{"formula": "hexagonal gallium(III) nitride", "case": "V_Ga-Hᵢ pair, net spin 1 μB at charge -1 and 0 μB at charge -2", "xc": "HSE06 + one-dimensional multiphonon theory", "remark": "other routes probably dominate; depends on where the coupling is taken; such values missed their lab check badly, and real capture can be far faster", "direct multiphonon-emission cross section for conduction-band electron capture at 300 K, q = -1 [cm²]": 3.4e-21, "direct multiphonon-emission cross section for conduction-band electron capture at 150 K, q = -1 [cm²]": 4.1e-22, "direct multiphonon-emission cross section for conduction-band electron capture at 450 K, q = -1 [cm²]": 1.4e-20, "electron trapping coefficient at 300 K via direct multiphonon emission, trap charge state -1 prior to capture [cm³/s]": 8.8e-14, "Ea of the electron capture cross section around 300 K, defect initially in charge state -1 [eV]": 0.09}
{"formula": "wurtzite CoO(0001) with 5.7 bridging OH per nm² (a model of cobalt's native oxide)", "case": "reaction O-H* + Ru(EtCp)2 → O-Ru(EtCp)* + EtCpH (Ru(EtCp)2 = bis(ethylcyclopentadienyl)ruthenium) at a full inhibitor layer of aniline (bound by aniline + OH* → C6H6N* + H2O; 3.6 per nm²), 1.40 nm² cell, gas at 10 Pa", "xc": "transition-state theory on HSE06-D3(BJ)//r²SCAN+rVV10", "remark": "not checked against measurements; a higher saddle may lie on the way; an unconfirmed saddle; other bonds change too; with estimated vibrations", "log10 of the net rate per site in s⁻¹ at 150 °C, for this reaction in the absence of competing ones": -34.6, "log10 of the net rate per site in s⁻¹ at 250 °C, for this reaction in the absence of competing ones": -28.2, "log10 of the net rate per site in s⁻¹ at 350 °C, for this reaction in the absence of competing ones": -23.8}